DFT results

N-vacancy–2H complex near the interface of a SiO2 overlayer on the polar GaN faces, SiO2/GaN interface 1, gallium-polar (0001) orientation of the GaN, 1.3 Å into the GaN | DFT-HSE06 (remark: one site in one model; shallow levels aren't counted; the passivant doesn't stay bonded at the defect; the defect moves or rebonds away from this site; includes a wider rearrangement of the stack; its depth differs with its charge) | thermodynamically stable charge state for EF at the GaN valence band maximum: 5 e | stable defect charge state at EF = EC of GaN: -1 e
near-interface O_i at the GaN(0001)/HfO2 interface, 3.3 Å into the GaN from interface 1, the Ga face, (0001), of GaN against HfO2, bonded to 4 Ga at charge +2, bonded to 2 Ga + 1 N at charge 0 | TASK (remark: one site in one model; shallow levels aren't counted; includes a wider rearrangement of the stack; the defect moves or rebonds away from this site) | thermodynamically stable charge state for EF at the GaN valence band maximum: 2 e | stable defect charge state at EF = EC of GaN: 0.00 e
substitutional S at the N dangling-bond site (two Si neighbours) close to the Si3N4/GaN polar-face interfaces, interface 2, GaN (000-1) (N face)/amorphous Si3N4, d = 2.5 Å into the Si3N4 | TASK (remark: one site in one model; shallow levels aren't counted) | thermodynamically stable charge state for EF at the GaN valence band maximum: 2 e | stable defect charge state at EF = EC of GaN: 0.00 e